AFQMC gives monoclinic aluminum selenide (space group Cm, #8) an atomisation energy per atom of 4.027 eV atom⁻¹. Experimentally, Al2Se3 (phase not stated) has a cohesive energy of 3.93 eV per atom (heats of formation).